Simulation summary

crystal & space group & theory & splitting of the top two valence bands [eV] \\
\hline
Sr5OSe4 & I4 & r2SCAN+rVV10 & 0.00 \\
SrLaAuS3 & No. 11 & r2SCAN+rVV10 & 0.66 \\
LiBO2 & P21/c & r2SCAN & 0.00 \\
C10H16CdN2O4S4 & No. 2 & r2SCAN+rVV10 & 0.06 \\
K2(N3)Cl & No. 127 & r2SCAN & 0.60 \\
RuMo2S4 & No. 2 & r2SCAN & 0.14 \\
Cs4P2Se9 & No. 15 & r2SCAN+rVV10 & 0.00 \\
La2MoSiO8 & No. 14 & r2SCAN & 0.00 \\